Computed values

According to HSE06 + Boltzmann transport with a constant mean free path, Y5S7 (C2/m) (r2SCAN structure, axes b < c < a) (remark: the same calculation in r2SCAN missed its lab check; a component's sign depends on the scattering that is assumed; so anisotropic that a polycrystal's value can lie far from the mean) has a 295 K ordinary Hall coeff. (low field, avg. over directions, − for electrons, + for holes) of -5.00 ×10⁻¹⁰ m³/C.
At the r²SCAN+rVV10 on rescaled rev-vdW-DF2 geometries level, a layer of atomic O on the Al-terminated Al3Ta(110) surface (10.0 O atoms/nm²) (remark: the same calculation in rev-vdW-DF2 missed its lab check on pure metals; metastable, as a structure with one of the layer's atoms under the surface lies lower) shows a mean adsorption energy per O atom (O taken from gaseous H2O minus H2, negative if exothermic) of -1.66 eV.